bare W(110), TaCl5 adsorbed on a full inhibitor layer of aniline (bound by aniline → C6H6N* + ½ H2; 2.0 per nm²), less one molecule per cell,, 1.48 nm² cell | transition-state theory on rev-vdW-DF2//r2SCAN+rVV10 (remark: not checked against measurements; with estimated vibrations) | Arrhenius E$_{des}$ for intact molecular desorption at 400 °C 4.26 eV | log10 of the molecular desorption rate constant in s⁻¹ at 250 °C -23.3 | log10 of the molecular desorption rate constant in s⁻¹ at 400 °C -14.1 | log10 of the molecular desorption rate constant in s⁻¹ at 550 °C -8.3
clean Mo(110), ethanol adsorbed, 1.12 nm² cell | transition-state theory on rev-vdW-DF2//r2SCAN+rVV10 (remark: this method missed its lab check on desorption) | Arrhenius E$_{des}$ for intact molecular desorption at 250 °C 0.83 eV | log10 of the molecular desorption rate constant in s⁻¹ at 150 °C 6.8 | log10 of the molecular desorption rate constant in s⁻¹ at 250 °C 8.7 | log10 of the molecular desorption rate constant in s⁻¹ at 350 °C 10.0 | log10 of the molecular desorption rate constant in s⁻¹ at 450 °C 10.8
amorphous Si3N4 with 4.3 NH2 and 4.3 NH per nm², carrying the product of N-H* + Ru(EtCp)2 → N-Ru(EtCp)* + EtCpH, H2 adsorbed, 1.16 nm² cell | transition-state theory on r2SCAN+rVV10 (remark: not checked against measurements; one patch of a glass that a learned potential made; the precursor's own reaction is doubtful; the slab has a lower form) | Arrhenius E$_{des}$ for intact molecular desorption at 250 °C 0.02 eV | log10(A$_{des}$ / s⁻¹) for molecular desorption at 250 °C 12.9 | log10 of the molecular desorption rate constant in s⁻¹ at 150 °C 12.6 | log10 of the molecular desorption rate constant in s⁻¹ at 250 °C 12.6 | log10 of the molecular desorption rate constant in s⁻¹ at 350 °C 12.7 | log10 of the molecular desorption rate constant in s⁻¹ at 450 °C 12.7
bare Ru(0001), trimethylaluminium adsorbed, 1.01 nm² cell | transition-state theory on optB88-vdW//r2SCAN+rVV10 (remark: not checked against measurements) | Arrhenius E$_{des}$ for intact molecular desorption at 250 °C 1.63 eV | log10 of the molecular desorption rate constant in s⁻¹ at 150 °C -0.3 | log10 of the molecular desorption rate constant in s⁻¹ at 250 °C 3.5 | log10 of the molecular desorption rate constant in s⁻¹ at 350 °C 6.0 | log10 of the molecular desorption rate constant in s⁻¹ at 450 °C 7.8
clean TiN(100), WCl5 adsorbed on a full inhibitor layer of bis(dimethylamino)dimethylsilane (bound by SiMe2(NMe2)2 → SiC4H12N* + C2H6N*; 1.1 per nm²), less one molecule per cell,, 1.78 nm² cell | transition-state theory on rev-vdW-DF2//r2SCAN+rVV10 (remark: not checked against measurements; its electronic state is in doubt; with estimated vibrations) | Arrhenius E$_{des}$ for intact molecular desorption at 400 °C 5.34 eV | log10 of the molecular desorption rate constant in s⁻¹ at 250 °C -31.9 | log10 of the molecular desorption rate constant in s⁻¹ at 400 °C -20.4 | log10 of the molecular desorption rate constant in s⁻¹ at 550 °C -13.1
amorphous SiO$_2$ surface with an OH density of 4.1 nm⁻², trichloro(cyclopentadienyl)hafnium adsorbed on a full inhibitor layer of acetic acid (bound by AcOH + OH* → C2H3O2* + H2O; 3.4 per nm²), 1.45 nm² cell | transition-state theory on rev-vdW-DF2//r2SCAN+rVV10 (remark: not checked against measurements; one patch of a glass that a learned potential made; the slab has a lower form; with estimated vibrations) | Arrhenius E$_{des}$ for intact molecular desorption at 250 °C 0.73 eV | log10 of the molecular desorption rate constant in s⁻¹ at 150 °C 10.8 | log10 of the molecular desorption rate constant in s⁻¹ at 250 °C 12.5
amorphous Al$_2$O$_3$ surface with an OH density of 7.2 nm⁻², WF6 adsorbed, 1.11 nm² cell | transition-state theory on optB88-vdW//r2SCAN+rVV10 (remark: not checked against measurements; includes a surface proton's move; one patch of a glass that a learned potential made; the slab has a lower form) | Arrhenius E$_{des}$ for intact molecular desorption at 250 °C 1.52 eV | log10 of the molecular desorption rate constant in s⁻¹ at 150 °C 0.4 | log10 of the molecular desorption rate constant in s⁻¹ at 250 °C 3.9 | log10 of the molecular desorption rate constant in s⁻¹ at 350 °C 6.3 | log10 of the molecular desorption rate constant in s⁻¹ at 450 °C 7.9
amorphous HfO$_2$ surface with an OH density of 6.7 nm⁻², tetrakis(dimethylamido)hafnium adsorbed on a full inhibitor layer of benzenethiol (bound by PhSH + OH* → C6H5S* + H2O; 4.2 per nm²), less one molecule per cell,, 1.19 nm² cell | transition-state theory on optB88-vdW//r2SCAN+rVV10 (remark: not checked against measurements; one patch of a glass that a learned potential made; with estimated vibrations) | Arrhenius E$_{des}$ for intact molecular desorption at 250 °C 1.04 eV | log10 of the molecular desorption rate constant in s⁻¹ at 150 °C 6.7 | log10 of the molecular desorption rate constant in s⁻¹ at 250 °C 9.1 | log10 of the molecular desorption rate constant in s⁻¹ at 350 °C 10.6
bare Cu(111), trichloro(propyl)silane adsorbed, 0.88 nm² cell | transition-state theory on optB88-vdW//r2SCAN+rVV10 (remark: not checked against measurements) | Arrhenius E$_{des}$ for intact molecular desorption at 250 °C 0.66 eV | log10 of the molecular desorption rate constant in s⁻¹ at 150 °C 9.2 | log10 of the molecular desorption rate constant in s⁻¹ at 250 °C 10.7 | log10 of the molecular desorption rate constant in s⁻¹ at 350 °C 11.8 | log10 of the molecular desorption rate constant in s⁻¹ at 450 °C 12.5
amorphous TiO$_2$ surface with an OH density of 4.1 nm⁻², trimethoxy(propyl)silane adsorbed, 1.46 nm² cell | transition-state theory on optB88-vdW//r2SCAN+rVV10 (remark: not checked against measurements; one patch of a glass that a learned potential made) | Arrhenius E$_{des}$ for intact molecular desorption at 250 °C 1.38 eV | log10 of the molecular desorption rate constant in s⁻¹ at 150 °C 4.0 | log10 of the molecular desorption rate constant in s⁻¹ at 250 °C 7.2 | log10 of the molecular desorption rate constant in s⁻¹ at 350 °C 9.3 | log10 of the molecular desorption rate constant in s⁻¹ at 450 °C 10.8